Simulation summary

orthorhombic Ta3W2Mo [Cmmm] by HLE17 -> electronic density of states near the Fermi level (within about 0.4 eV) 0.734 states/eV per atom
tetragonal V2Ir3Al [P4/mmm], Zn dopant on an Al site, 1 of 4 replaced by rVV10 -> electronic density of states near the Fermi level (within about 0.4 eV) 0.804 states/eV per atom